Computed values

When rhombohedral Co4SiGe3 in R3 is calculated with PBEsol, the cell volume per atom is 11.6 Å³/atom.
When tetragonal Mn2HfSr3O9 in P4mm (biaxially strained by -2.25% in the (001) plane, cell otherwise fixed) is calculated with PET-OMat-S (machine-learned potential), the elastic strain energy is 14.16 meV atom⁻¹ and the mean in-plane normal stress in the tension-positive convention is -8.203 GPa.